First-principles data

* clean (110) surface of molybdenum, surface Mo atom (bonded to H and 10 Mo, and to C of the adsorbate; level with the adsorbate-free surface's top heavy atom) beside reacted Hf(MeCp)2Me(OMe) (rearranged), adsorbed at an areal density of 0.65/nm²: RPBE ΔSCF on r²SCAN+rVV10 geometries (remark: its lab check passed, but had no case like this; other products may be lower) core-level Mo 3d5/2 binding energy (from the Fermi level, calibrated to one measured line) 227.72 eV, core-level Mo 3d5/2 binding-energy shift (relative to the substrate's own line) -0.17 eV